Computed values

With MS2, we obtain for Rh4CuZnGa2 (P4/mmm) a density of states within about 0.2 eV of the Fermi level of 0.544 states/eV per atom. With TM, we obtain for orthorhombic Mo3Ru3AgAl (Pmm2) a density of states within about 0.2 eV of the Fermi level of 0.951 states/eV per atom. With DFT (LDA), we obtain for ZrWSe2Te2 (P-3m1) a density of states within about 0.2 eV of the Fermi level of 0.519 states/eV per atom. Calculations on rhombohedral Nb2NiAl3 (R-3m) with DFT (r2SCAN) yield a density of states within about 0.2 eV of the Fermi level of 0.567 states/eV per atom, a shear modulus (Hill average) of 119.7 GPa, a Young's modulus (Hill average) of 290.8 GPa, an elastic constant C11 of 325.7 GPa, an elastic constant C12 of 72.93 GPa and an elastic constant C13 of 99.74 GPa. Calculations on Sc3RuIr2Ga3 (P-62m) with MS-B86bl (remark: doubtful) yield a density of states within about 0.2 eV of the Fermi level of 0.749 states/eV per atom. Calculations on cubic HfAgZn2 (Fm-3m) with DFT-PBEsol yield a density of states within about 0.2 eV of the Fermi level of 0.455 states/eV per atom, a mean Fermi velocity of 5.344 10⁵ m/s, a shear modulus (Hill average) of 41.30 GPa, a Young's modulus (Hill average) of 111.4 GPa, an elastic constant C11 of 151.6 GPa and an elastic constant C12 of 108.8 GPa. Calculations on cubic MnRhCoGe (F-43m) (under uniaxial strain of -1% in the [111] direction) with DFT (r2SCAN) yield a density of states within about 0.2 eV of the Fermi level of 0.264 states/eV per atom, a mean Fermi velocity of 6.606 10⁵ m/s, a spin polarisation near the Fermi level of 73.07 %, a largest spin moment on one atom of 3.598 μB, an orbital moment of the most magnetic element of 0.016 μB and an energy relative to the unstrained cell of 1.164 meV/atom. Calculations on tetragonal Fe2Rh5Pt (I4/mmm) ((001) in-plane biaxial strain of +3%, no out-of-plane cell relaxation) with OFR2 yield a density of states within about 0.2 eV of the Fermi level of 0.932 states/eV per atom, a spin polarisation near the Fermi level of 5.59 % and a largest spin moment on one atom of 3.228 μB. With OFR2, we obtain for trigonal Ti2MoSe2Te4 (P3m1) (at the lattice parameters of Ta2MoSe2Te4) a density of states within about 0.2 eV of the Fermi level of 0.322 states/eV per atom. Calculations on tetragonal Ni3Mo2Al (P4/mmm) with hybrid DFT (HSE06) yield a density of states within about 0.2 eV of the Fermi level of 0.650 states/eV per atom, a shear modulus (Hill average) of 95.32 GPa, a Young's modulus (Hill average) of 251.4 GPa, an elastic constant C11 of 359.5 GPa, an elastic constant C12 of 160.3 GPa and an elastic constant C13 of 189.3 GPa. With hybrid DFT (HSE06), we obtain for HfZrNi4Si4 (Cmmm) a density of states within about 0.2 eV of the Fermi level of 0.341 states/eV per atom. Calculations on monoclinic Hf2Fe7 (C2/m) with DFT (r2SCAN) yield a density of states within about 0.2 eV of the Fermi level of 0.508 states/eV per atom, a spin polarisation near the Fermi level of -6.77 % and a largest spin moment on one atom of 2.515 μB. With r2SCAN+SOC, we obtain for tetragonal TiPt2Al5 (I4/mmm) (under uniaxial strain of -2.4% in the [100] direction) a density of states within about 0.2 eV of the Fermi level of 0.280 states/eV per atom. With hybrid DFT (HSE06), we obtain for La3Ru2Ge3 (C2/m) (-2% biaxial strain in the (010) plane) a density of states within about 0.2 eV of the Fermi level of 0.382 states/eV per atom, an energy relative to the unstrained cell of 8.859 meV/atom and a mean in-plane stress, positive in tension of -3.010 GPa. With DFT (r2SCAN), we obtain for CsMnOSe (P4/nmm) (on the lattice of TlMnOSe) a density of states within about 0.2 eV of the Fermi level of 0.659 states/eV per atom, a spin polarisation near the Fermi level of 99.24 % and a largest spin moment on one atom of 3.993 μB. With DFT-PBEsol, we obtain for orthorhombic Ba2CuPd3Zn4 (C222) (under uniaxial strain of -1% in the [100] direction) a density of states within about 0.2 eV of the Fermi level of 0.470 states/eV per atom, an energy relative to the unstrained cell of 0.232 meV/atom and a uniaxial stress, positive in tension of -0.153 GPa. With DFT-PBEsol, we obtain for tetragonal MoCo3Pt4 (I4/mmm) a density of states within about 0.2 eV of the Fermi level of 1.221 states/eV per atom, a spin polarisation near the Fermi level of -28.15 % and a largest spin moment on one atom of 1.805 μB. With DFT-PBEsol, we obtain for rhombohedral Mo3Co3Pt (R3m) (P = 8 GPa) a density of states within about 0.2 eV of the Fermi level of 1.144 states/eV per atom, a spin polarisation near the Fermi level of -9.59 % and a largest spin moment on one atom of 1.004 μB. With DFT-PBEsol, we obtain for hexagonal Mg7In (P-6m2) a density of states within about 0.2 eV of the Fermi level of 0.410 states/eV per atom. With rev-vdW-DF2, we obtain for B11 TiAg (under uniaxial strain of +0.8% in the [110] direction) a density of states within about 0.2 eV of the Fermi level of 0.520 states/eV per atom. With optB86b-vdW, we obtain for RuCu (Pm-3m) a density of states within about 0.2 eV of the Fermi level of 1.373 states/eV per atom and a mean Fermi velocity of 3.528 10⁵ m/s. With SCAN, we obtain for tetragonal Al2GaP2As (I4mm) a density of states within about 0.2 eV of the Fermi level of 0.389 states/eV per atom. With TASK, we obtain for hexagonal Ba2PtCuSb2 (P-6m2) (ε_biax = -3% in the (0001) plane) a density of states within about 0.2 eV of the Fermi level of 0.260 states/eV per atom. With LDA (VWN), we obtain for tetragonal FePt2Ni (P4/mmm) (ε_biax = +1.5% in the (001) plane) a density of states within about 0.2 eV of the Fermi level of 0.972 states/eV per atom, a mean Fermi velocity of 2.956 10⁵ m/s, a spin polarisation near the Fermi level of -56.58 % and a largest spin moment on one atom of 3.122 μB. Calculations on LiGe2 (R-3m) (+3% uniaxial strain along [0001]) with DFT-PBEsol yield a density of states within about 0.2 eV of the Fermi level of 0.349 states/eV per atom, a mean Fermi velocity of 7.461 10⁵ m/s, an energy relative to the unstrained cell of 2.290 meV/atom and a uniaxial stress, positive in tension of 1.302 GPa. Calculations on rock-salt vanadium monocarbide with hybrid DFT (HSE06) yield a density of states within about 0.2 eV of the Fermi level of 0.389 states/eV per atom and a mean Fermi velocity of 7.142 10⁵ m/s. With DFT (r2SCAN), we obtain for PdNiPtSi2 (Pmc21) (+2.4% biaxial strain in the (100) plane) a density of states within about 0.2 eV of the Fermi level of 0.193 states/eV per atom, an energy relative to the unstrained cell of 7.864 meV/atom and a mean in-plane stress, positive in tension of 3.985 GPa. With v2-sregTM, we obtain for tetragonal VIr4Fe3 (I4/mmm) (remark: not the ground state) a density of states within about 0.2 eV of the Fermi level of 1.005 states/eV per atom, a spin polarisation near the Fermi level of -21.86 % and a largest spin moment on one atom of 2.797 μB. Calculations on rhombohedral LaYSbAs (R3m) with optB88-vdW yield a density of states within about 0.2 eV of the Fermi level of 0.143 states/eV per atom. With DFT (r2SCAN), we obtain for tetragonal Mg2Y3 (P4/mmm) (P = 3 GPa) a density of states within about 0.2 eV of the Fermi level of 1.204 states/eV per atom. Calculations on orthorhombic BaPtNiAl5 (Imm2) with DFT (LDA) yield a density of states within about 0.2 eV of the Fermi level of 0.323 states/eV per atom. Calculations on L21 AuAgZn2 with hybrid DFT (HSE06) yield a density of states within about 0.2 eV of the Fermi level of 0.208 states/eV per atom, a mean Fermi velocity of 16.25 10⁵ m/s, a shear modulus (Hill average) of 28.98 GPa, a Young's modulus (Hill average) of 80.06 GPa, an elastic constant C11 of 123.6 GPa and an elastic constant C12 of 106.8 GPa.